Formula; Symmetry; Method; Remark; Result
B20 GeRu; -; hybrid DFT (HSE06); -; "N_v*K* (electrons, HSE06) 9.3; HSE06 electron effective mass along the lightest direction 2.13 m_0; HSE06 conduction-band effective mass in the heavy-mass direction 2.13 m_0; smallest HSE06 direct gap between the first and second conduction bands near the band edge 0.07 eV; assured Fermi surface complexity factor for electrons from HSE06 7.6; assured DOS mass m_d* for electrons from HSE06 7.36 m_0"
Ag2BaS4Si; I222, no. 23; hybrid DFT (HSE06); -; "N_v*K* (electrons, HSE06) 1; HSE06 electron effective mass along the lightest direction 0.22 m_0; HSE06 conduction-band effective mass in the heavy-mass direction 0.42 m_0; smallest HSE06 direct gap between the first and second conduction bands near the band edge 1.37 eV; assured Fermi surface complexity factor for electrons from HSE06 1; assured DOS mass m_d* for electrons from HSE06 0.29 m_0"
Ag2MgSiS4; I-42m; hybrid DFT (HSE06); -; "N_v*K* (electrons, HSE06) 1; HSE06 electron effective mass along the lightest direction 0.26 m_0; HSE06 conduction-band effective mass in the heavy-mass direction 0.28 m_0; smallest HSE06 direct gap between the first and second conduction bands near the band edge 1.26 eV; assured Fermi surface complexity factor for electrons from HSE06 1; assured DOS mass m_d* for electrons from HSE06 0.26 m_0"
SiSe; Pmna; hybrid DFT (HSE06); -; "N_v*K* (electrons, HSE06) 3; HSE06 electron effective mass along the lightest direction 0.23 m_0; HSE06 conduction-band effective mass in the heavy-mass direction 18.81 m_0; smallest HSE06 direct gap between the first and second conduction bands near the band edge 0.75 eV; assured Fermi surface complexity factor for electrons from HSE06 3; assured DOS mass m_d* for electrons from HSE06 0.84 m_0"
HgS4SnTl2; I-42m, no. 121; hybrid DFT (HSE06); -; "N_v*K* (electrons, HSE06) 1.1; HSE06 electron effective mass along the lightest direction 0.35 m_0; HSE06 conduction-band effective mass in the heavy-mass direction 0.71 m_0; smallest HSE06 direct gap between the first and second conduction bands near the band edge 1.53 eV; assured Fermi surface complexity factor for electrons from HSE06 1.1; assured DOS mass m_d* for electrons from HSE06 0.55 m_0"
GeS4Zn2; I-42m, no. 121; hybrid DFT (HSE06); -; "N_v*K* (electrons, HSE06) 0.9; HSE06 electron effective mass along the lightest direction 0.30 m_0; HSE06 conduction-band effective mass in the heavy-mass direction 0.40 m_0; smallest HSE06 direct gap between the first and second conduction bands near the band edge 0.69 eV; assured Fermi surface complexity factor for electrons from HSE06 0.9; assured DOS mass m_d* for electrons from HSE06 0.31 m_0"
BeGeTe4Tl2; I-42m, no. 121; hybrid DFT (HSE06); -; "N_v*K* (electrons, HSE06) 1.7; HSE06 electron effective mass along the lightest direction 0.65 m_0; HSE06 conduction-band effective mass in the heavy-mass direction 0.94 m_0; smallest HSE06 direct gap between the first and second conduction bands near the band edge 0.58 eV; assured Fermi surface complexity factor for electrons from HSE06 1.7; assured DOS mass m_d* for electrons from HSE06 1.01 m_0"
YMoO3; Pnma; hybrid DFT (HSE06); without spin-orbit coupling; "N_v*K* (electrons, HSE06) 0.9; HSE06 electron effective mass along the lightest direction 0.95 m_0; HSE06 conduction-band effective mass in the heavy-mass direction 1.47 m_0; smallest HSE06 direct gap between the first and second conduction bands near the band edge 0.31 eV; assured Fermi surface complexity factor for electrons from HSE06 0.9; assured DOS mass m_d* for electrons from HSE06 1.11 m_0"
Al2Ge2O7; C2/c, no. 15; hybrid DFT (HSE06); -; "N_v*K* (electrons, HSE06) 1; HSE06 electron effective mass along the lightest direction 0.39 m_0; HSE06 conduction-band effective mass in the heavy-mass direction 0.43 m_0; smallest HSE06 direct gap between the first and second conduction bands near the band edge 1.97 eV; assured Fermi surface complexity factor for electrons from HSE06 1; assured DOS mass m_d* for electrons from HSE06 0.40 m_0"
beta-NaFeO2-type magnesium tin nitride; -; hybrid DFT (HSE06); -; "N_v*K* (electrons, HSE06) 1; HSE06 electron effective mass along the lightest direction 0.20 m_0; HSE06 conduction-band effective mass in the heavy-mass direction 0.22 m_0; smallest HSE06 direct gap between the first and second conduction bands near the band edge 2.57 eV; assured Fermi surface complexity factor for electrons from HSE06 1; assured DOS mass m_d* for electrons from HSE06 0.20 m_0"
AgGeInSe4; I-4, no. 82; hybrid DFT (HSE06); -; "N_v*K* (electrons, HSE06) 0.9; HSE06 electron effective mass along the lightest direction 0.17 m_0; HSE06 conduction-band effective mass in the heavy-mass direction 0.19 m_0; smallest HSE06 direct gap between the first and second conduction bands near the band edge 1.5 eV; assured Fermi surface complexity factor for electrons from HSE06 0.9; assured DOS mass m_d* for electrons from HSE06 0.17 m_0"
AgGaSe4Sn; I-4, no. 82; hybrid DFT (HSE06); -; "N_v*K* (electrons, HSE06) 1; HSE06 electron effective mass along the lightest direction 0.17 m_0; HSE06 conduction-band effective mass in the heavy-mass direction 0.26 m_0; smallest HSE06 direct gap between the first and second conduction bands near the band edge 1.76 eV; assured Fermi surface complexity factor for electrons from HSE06 1; assured DOS mass m_d* for electrons from HSE06 0.18 m_0"
zincblende indium arsenide; -; hybrid DFT (HSE06); -; "N_v*K* (electrons, HSE06) 0.8; HSE06 electron effective mass along the lightest direction 0.03 m_0; HSE06 conduction-band effective mass in the heavy-mass direction 0.03 m_0; assured Fermi surface complexity factor for electrons from HSE06 0.8; assured DOS mass m_d* for electrons from HSE06 0.02 m_0; min[E_CB2(k) − E_CB1(k)] for k near the CBM (HSE06, up to 5 eV) 3.80 eV"
AsInSe; Pnma, no. 62; hybrid DFT (HSE06); -; "N_v*K* (electrons, HSE06) 2.9; HSE06 electron effective mass along the lightest direction 0.12 m_0; HSE06 conduction-band effective mass in the heavy-mass direction 0.70 m_0; smallest HSE06 direct gap between the first and second conduction bands near the band edge 0.00 eV; assured Fermi surface complexity factor for electrons from HSE06 2.9; assured DOS mass m_d* for electrons from HSE06 0.40 m_0"
Mg2Ge2As3P; C2; hybrid DFT (HSE06); -; "N_v*K* (electrons, HSE06) 0.9; HSE06 electron effective mass along the lightest direction 0.15 m_0; HSE06 conduction-band effective mass in the heavy-mass direction 0.16 m_0; smallest HSE06 direct gap between the first and second conduction bands near the band edge 0.06 eV; assured Fermi surface complexity factor for electrons from HSE06 0.9; assured DOS mass m_d* for electrons from HSE06 0.14 m_0"
AgAlSe4Sn; I-4, no. 82; hybrid DFT (HSE06); -; "N_v*K* (electrons, HSE06) 1; HSE06 electron effective mass along the lightest direction 0.19 m_0; HSE06 conduction-band effective mass in the heavy-mass direction 0.34 m_0; smallest HSE06 direct gap between the first and second conduction bands near the band edge 1.69 eV; assured Fermi surface complexity factor for electrons from HSE06 1; assured DOS mass m_d* for electrons from HSE06 0.22 m_0"
BeGeP2; I-42d; hybrid DFT (HSE06); -; "N_v*K* (electrons, HSE06) 1.8; HSE06 electron effective mass along the lightest direction 0.37 m_0; HSE06 conduction-band effective mass in the heavy-mass direction 0.66 m_0; smallest HSE06 direct gap between the first and second conduction bands near the band edge 0.00 eV; assured Fermi surface complexity factor for electrons from HSE06 1.8; assured DOS mass m_d* for electrons from HSE06 0.64 m_0"
olivine-type Mg2Se4Sn; -; hybrid DFT (HSE06); -; "N_v*K* (electrons, HSE06) 2.8; HSE06 electron effective mass along the lightest direction 0.30 m_0; HSE06 conduction-band effective mass in the heavy-mass direction 0.88 m_0; smallest HSE06 direct gap between the first and second conduction bands near the band edge 0.06 eV; assured Fermi surface complexity factor for electrons from HSE06 1; assured DOS mass m_d* for electrons from HSE06 0.24 m_0"
GeIn2S; I-42d, no. 122; hybrid DFT (HSE06); -; "N_v*K* (electrons, HSE06) 0.9; HSE06 electron effective mass along the lightest direction 0.05 m_0; HSE06 conduction-band effective mass in the heavy-mass direction 0.06 m_0; smallest HSE06 direct gap between the first and second conduction bands near the band edge 1.64 eV; assured Fermi surface complexity factor for electrons from HSE06 0.9; assured DOS mass m_d* for electrons from HSE06 0.05 m_0"